Calculated properties

compound	measured	functional	net spin moment [Bohr magnetons per atom]
CaIrO3-type NiNaF3	NiNaF3 (phase not stated): saturation moment per atom = 0.0118 μB (in a saturating field, 77 K, weak ferromagnetic moment of canted antiferromagnet)	DFT-HSE06	0.40